Computed values

## In3GaAl2Sb6 (space group Pmm2), P on the Sb site (site 3 of 4), 1 in every 24 substituted
LDA results
remark: doubtful: it includes the strain energy of another functional's geometry
energy of substitution: -0.28 eV

## ScPdGa4 (space group P21/m), Pb substituting for Ga (10-fold site), 1 in 16
PBEsol results
energy of substitution: 0.84 eV

## CsCl-type VRu, Ni on the vanadium site, 1 in every 16 substituted
PBEsol results
energy of substitution: -0.39 eV

## Zr3O (space group R-3c), Na on the Zr site, 1 in every 24 substituted
PET-OMat-S (machine-learned potential) results
energy of substitution: 2.04 eV